Calculated properties

reaction Rh(cod)Cp(g) + 1/9 (CH3)3CNH2(g) → Rh(s) + 5/6 cod(g) + 7/6 CpH(g) + 5/18 CH3CCH(g) + 1/9 HCN(g), cod: 1,5-cyclooctadiene / rev-vdW-DF2 (remark: this method missed its lab check, putting depositions too far uphill) / ΔE_elec of reaction 1.30 eV / reaction free energy at 200 °C with each gas at 1 bar 0.04 eV / reaction free energy at 300 °C with each gas at 1 bar -0.21 eV / reaction free energy at 400 °C with each gas at 1 bar -0.45 eV
the reaction 3/2 Zn(C2H5)2(g) + 1/2 [IrCl3]2(g) → Ir(s) + 3/2 ZnCl2(g) + 3/2 C2H4(g) + 3/2 C2H6(g) / r2SCAN+rVV10//rev-vdW-DF2 (remark: this method missed its lab check, putting depositions too far uphill) / ΔE_elec of reaction -4.31 eV / reaction free energy at 200 °C with each gas at 1 bar -5.88 eV / reaction free energy at 300 °C with each gas at 1 bar -6.19 eV / reaction free energy at 400 °C with each gas at 1 bar -6.49 eV